First-principles data

Cd6SSe2Te3 (Pm) | Stillinger-Weber (force field) | incompressibility 48 GPa
AgAu2InSn2 (P-4m2) | SevenNet-0 (machine-learned potential) | incompressibility 58 GPa
Pd2NiIn (P4/mmm) | HSE06 | incompressibility 145 GPa
K2AgCuTe2 (P-6m2) | PBEsol | incompressibility 30 GPa
Ni2PdIn4 (R-3m) | PBEsol | incompressibility 98 GPa
HgZn2S2Se (P3m1) | LDA | incompressibility 72 GPa
Hf2CrMn (Fm-3m) | PBEsol | incompressibility 153 GPa
Ti2CrCoPt2Al2 (F222) | PET-OMat-S (machine-learned potential) | incompressibility 168 GPa